Computed values

CaPd2As2 [I4/mmm], compare: mixture by PBEsol against the same mixture -> formation energy with respect to competing phases (PBEsol) 8 meV atom⁻¹
LiH2AsO4 [Fdd2], compare: mixture by PBEsol against the same mixture -> formation energy with respect to competing phases (PBEsol) 43 meV atom⁻¹
TiGe2 [Cmcm], compare: mixture by PBEsol against the same mixture -> formation energy with respect to competing phases (PBEsol) -44 meV atom⁻¹
SrCu2O2 [I4_1/amd], compare: mixture by PBEsol against the same mixture -> formation energy with respect to competing phases (PBEsol) 25 meV atom⁻¹
YCu2In [P6_3/mmc], compare: mixture by PBEsol against the same mixture -> formation energy with respect to competing phases (PBEsol) 41 meV atom⁻¹
Zr5Sb4 [P63/mcm], compare: mixture by PBEsol against the same mixture -> formation energy with respect to competing phases (PBEsol) 40 meV atom⁻¹